Simulation summary

Within HSE06, substitutional Al on the Zn site (site 2 of 4) in Zn4Hg2S3Se3 [P1] (substitution level 1/8) (remark: doubtful: it includes the strain energy of another functional's geometry) is found to have a ΔE_sub of 0.8 eV.
Substitutional Ge on the In site (site 1 of 2) in InScO3 [R3] (substitution level 1/8) was studied in HSE06 (remark: doubtful: it includes the strain energy of another functional's geometry), where its ΔE_sub equals 2.5 eV.
Within PBEsol, substitutional Na on the Li site in BiLi2CsBr6 [R-3] (substitution level 1/6) is found to have a ΔE_sub of 0.0 eV.
Substitutional Cl on the I site in TlBr2I [P6_3/mmc] (substitution level 1/8) was studied in r²SCAN, where its ΔE_sub equals 0.3 eV.
Within vdW-DF3-opt2, substitutional In on the Nb site (6-fold site) in Nb3B2 [P4/mbm] (substitution level 1/18) is found to have a ΔE_sub of 4.1 eV.
Within optB88-vdW, substitutional Ga on the Si site in Co3Si [P6_3/mmc] (substitution level 1/6) (remark: doubtful: it includes the strain energy of another functional's geometry) is found to have a ΔE_sub of 1.2 eV.
Substitutional Ta on the Sn site (site 2 of 2) in Sn3Ba4O10 [I4/mmm] (substitution level 1/6) was studied in r²SCAN, where its ΔE_sub equals -3.6 eV.
Within r²SCAN, substitutional Cd on the Ag site in Ga2AgPtSr [Cmme] (substitution level 1/6) is found to have a ΔE_sub of -0.1 eV.